Simulation summary

PBEsol+DMFT run on LaFeRuGe2 (I-4m2) finished: largest local d moment surviving at long times in the paramagnet = 0.601 Bohr magnetons, largest instantaneous d-shell magnetic moment = 1.870 Bohr magnetons